Crystal & Case & Theory & Remark & Molecular adsorption energy (negative if bound) [eV] \\
\hline
methylated amorphous SiO2 (a model of SiOCH), with 2.8 Si-CH3 and 1.4 OH per nm² & tetrakis(dimethylamido)zirconium adsorbed, 1.45 nm² cell & optB88-vdW//r2SCAN+rVV10 & not checked against measurements; one patch of a glass that a learned potential made; the slab may have a lower form & -1.42 \\